DFT results

* hexagonal LuScCd (P6_3/mmc): r²SCAN formation energy -0.21 eV/atom
* orthorhombic Sr2CoMnO5 (Ima2), double counting: following, kelvin: 600: PBEsol+DMFT at 600 K magnetic ions' share of the states at the poorer edge of that gap 0.0 %
* hexagonal YHTe (P-6m2): PBE magnetic moment 0.00 μB/atom
* tetragonal MnScN2 (I4_1/amd): r²SCAN largest atomic moment 3.20 μB, magnetisation 0.00 T, size of the spin polarisation at Fermi level 0.0 %, lead of parallel spins over the best other order -113 meV per magnetic atom
* orthorhombic iron oxychloride (Pmmn): r2SCAN+U+rVV10 density 3.62 g/cm³ [lab value: density 3.606 g/cm³ (single crystal, X-ray density)]
* trigonal Hf2ZrO6 (P-31m): r2SCAN+D4 formation energy -3.53 eV/atom
* monoclinic CoV2O3F2 (C2/c): the learned potential PET-OMATPES, at its own relaxed structure and not DFT's volume in a learned potential, at its own relaxed structure 10.81 Å³ per atom, formation energy in a learned potential, at its own relaxed structures -2.407 eV per atom, energy above rivals in a learned potential, at its own relaxed structures 104 meV per atom
* elpasolite Rb2NaYF6: G₀W₀@r2SCAN least direct gap by G0W0 from r2SCAN 11.16 eV, excess of the least direct gap over the band gap by G0W0 from r2SCAN 0.00 eV
* beta-SbO2 (C2/c): r2SCANh theoretical band gap 3.19 eV [lab value: SbO2 (phase not stated): optical gap 2.95 eV (UV spectroscopy)]
* monoclinic lithium zirconium chloride: r²SCAN density 2.46 g/cm³, cohesive energy 3.96 eV/atom [lab value: Li2ZrCl6 (phase not stated): density 2.5 g/cm³ (298 K)]
* monoclinic lithium iron silicate (Pc): r2SCAN+U density 3.22 g/cm³, energy above competing phases 8 meV/atom
* tetragonal EuPd2As2 (I4/mmm): r²SCAN formation energy -0.88 eV/atom